{"compound": "the gas-phase reaction ZrCl3(O2CH) → ZrHCl3 + CO2", "method": "CCSD(T)//PBE0-D3(BJ)", "remark": "not checked against measurements; the saddle lies below the separated products", "activation enthalpy at 298 K (one step) [kJ/mol]": 177.4}
{"compound": "the gas-phase reaction SiMe3(OtBu) → SiMe3(OH) + Me2C=CH2", "method": "ωB97M(2)//PBE0-D3(BJ)", "remark": "not checked against measurements", "activation enthalpy at 298 K (one step) [kJ/mol]": 241.0}